DFT results

When AuK2As in Cmcm is calculated with PBE, the conduction-band effective mass is 0.28 m0.
We ran LDA on WAs2O7 in P21/c (+2.4% biaxial strain in the (010) plane, other dimensions held) and found that its conduction-band effective mass is 1.04 m0.
When Al3Ga2P2As3 in Imm2 (-1% biaxial strain in the (100) plane) is calculated with PBE (remark: doubtful), the conduction-band effective mass is 0.34 m0.
We ran AM05 on Mo2K3O7Cl in P63/mmc and found that its conduction-band effective mass is 3.21 m0.